Calculated properties

| formula | symmetry | case | functional | result |
|---|---|---|---|---|
| ordered Ta0.5Nb0.5N | P3m1 | Mo-on-Ta substitution (site 3 of 3), with 11.1% molybdenum | r²SCAN | near-Fermi-level density of states (DOS, window half-width ≈ 0.4 eV) 0.145 states/eV per atom |
| TaWMoS6 | Cm | neutral W-on-S antisite (site 5 of 6), 27-atom cell | r²SCAN | near-Fermi-level density of states (DOS, window half-width ≈ 0.4 eV) 0.173 states/eV per atom |
| Ba2O6RuTi | P4/mmm | H-on-O substitution (next to 1 Ru and 1 Ti), with 8.33% hydrogen | AM05 | near-Fermi-level density of states (DOS, window half-width ≈ 0.4 eV) 0.337 states/eV per atom; spin polarization near E_F -0.22 %; total magnetization of the cell 0.250 Bohr magnetons; highest spin moment of any atom 0.059 Bohr magnetons |
| CdO | Fm-3m | Cr substituting for Cd, 1 in 16 | LDA | near-Fermi-level density of states (DOS, window half-width ≈ 0.4 eV) 0.059 states/eV per atom; spin polarization near E_F 26.78 %; total magnetization of the cell 3.054 Bohr magnetons; highest spin moment of any atom 2.402 Bohr magnetons |
| ordered RuGe0.5Si0.5 | P4/mmm | Cu-on-Ge substitution, site fraction 1/8 | r²SCAN | near-Fermi-level density of states (DOS, window half-width ≈ 0.4 eV) 0.241 states/eV per atom |
| CuTh2 | I4/mcm | neutral antisite Cu on the Th sublattice, simulation box of 24 atoms | PBEsol | near-Fermi-level density of states (DOS, window half-width ≈ 0.4 eV) 1.153 states/eV per atom |
| Al12NbTiW2 | I4/mmm | - | PBE | near-Fermi-level density of states (DOS, window half-width ≈ 0.4 eV) 0.317 states/eV per atom |
| SnGe | P-3m1 | neutral Ge interstitial, 36-atom cell | rev-vdW-DF2 | near-Fermi-level density of states (DOS, window half-width ≈ 0.4 eV) 0.453 states/eV per atom |